{"formula": "Al5P4Sb", "sg": "I-4", "case": "(001)-plane biaxial strain: -1.5%", "xc": "HSE06 hybrid DFT", "computed minimum direct band gap [eV]": 2.207}
{"formula": "YBS3", "sg": "C2/m", "case": "+0.75% biaxial strain in the (001) plane", "xc": "r²SCAN+D3(BJ)-ATM", "computed minimum direct band gap [eV]": 2.003}
{"formula": "Mg3HgS4", "sg": "Cmmm", "case": "shear strain of +5.4% between the [100] and [010] directions", "xc": "HSE06 hybrid DFT", "computed minimum direct band gap [eV]": 1.125, "strain energy Es [meV atom⁻¹]": 7.736, "shearing stress (τ) [GPa]": 2.476}
{"formula": "MgCd2S3", "sg": "P-3m1", "case": "(0001)-plane biaxial strain: -0.5%", "xc": "r²SCANh", "computed minimum direct band gap [eV]": 2.602}
{"formula": "K2SrPb2Se4", "sg": "C2/m", "xc": "r²SCAN0", "computed minimum direct band gap [eV]": 2.417}
{"formula": "SrCaO2", "sg": "R-3m", "case": "(11-20) plane strained biaxially by -4.5%, remaining dimensions unchanged", "xc": "mTASK", "computed minimum direct band gap [eV]": 5.468}
{"formula": "KGeO6I", "sg": "P312", "xc": "MS0", "computed minimum direct band gap [eV]": 3.322}
{"formula": "HfSiO4 (hafnium silicate)", "sg": "I4_1/amd", "case": "+1.5% [001] uniaxial strain, lateral dimensions fixed", "xc": "r2SCAN meta-GGA", "computed minimum direct band gap [eV]": 6.311}
{"formula": "SrGa4O7", "sg": "C2/c", "case": "-0.75% uniaxial strain along [010]", "xc": "HSE06 hybrid DFT", "computed minimum direct band gap [eV]": 4.414}
{"formula": "CaGeSeO6", "sg": "P312", "xc": "HSE06 hybrid DFT", "computed minimum direct band gap [eV]": 5.285, "isotropic shear modulus μ (Hill approximation) [GPa]": 69.41, "Hill Young's modulus EH [GPa]": 176.4, "c11 [GPa]": 315.8, "c12 [GPa]": 124.8, "c13 [GPa]": 55.86}
{"formula": "Sr3PbO4", "sg": "Amm2", "case": "+4.5% biaxial strain in the (100) plane, other dimensions held", "xc": "HISS", "computed minimum direct band gap [eV]": 3.288}
{"formula": "ScInAl2N4", "sg": "P-4m2", "case": "(001) plane strained biaxially by +2.4%, remaining dimensions unchanged", "xc": "SCAN", "computed minimum direct band gap [eV]": 2.290}
{"formula": "KH (potassium hydride)", "sg": "R3m", "xc": "r2SCAN meta-GGA", "computed minimum direct band gap [eV]": 3.969}
{"formula": "CuNO3 (copper(I) nitrate)", "sg": "R-3c", "xc": "HSE06 hybrid DFT", "computed minimum direct band gap [eV]": 1.533}
{"formula": "As2O3 (arsenic trioxide)", "sg": "P31c", "case": "pressure: 5 GPa", "xc": "HISS", "computed minimum direct band gap [eV]": 4.302, "expt.": "As2O3 (monoclinic, P21/c) at ambient pressure: band gap 4.0 eV"}
{"formula": "CaSiO3", "sg": "P212121", "xc": "HSE06 hybrid DFT", "computed minimum direct band gap [eV]": 6.763}
{"formula": "InAl3As4", "sg": "P-43m", "case": "-0.8% uniaxial deformation along [001]", "xc": "r2SCAN meta-GGA", "computed minimum direct band gap [eV]": 1.847}
{"formula": "ZnTiN2 (zinc titanium nitride)", "sg": "I-42d", "case": "lattice fixed to that of ZnHfN2", "xc": "DD-r²SCANH", "computed minimum direct band gap [eV]": 3.657}
{"formula": "K2NaAlF6", "sg": "Fm-3m", "xc": "DFT-LDA", "computed minimum direct band gap [eV]": 6.948}
{"formula": "Y6MoO12", "sg": "R-3", "case": "+4.5% shear strain between [11-20] and [1-100]", "xc": "HSE06 hybrid DFT", "computed minimum direct band gap [eV]": 3.703}
{"formula": "PbLa2SnO6", "sg": "R3", "xc": "HSE06 hybrid DFT", "computed minimum direct band gap [eV]": 3.958}
{"formula": "CsCdP", "sg": "P4/nmm", "xc": "DD-r²SCANH", "computed minimum direct band gap [eV]": 1.369}
{"formula": "Cd2Pb3S3Se2", "sg": "Imm2", "case": "on the lattice of Cd2Hg3S3Se2", "xc": "HSE06 hybrid DFT", "computed minimum direct band gap [eV]": 0.965}
{"formula": "In3AlN4", "sg": "R3m", "xc": "HISS", "computed minimum direct band gap [eV]": 1.928}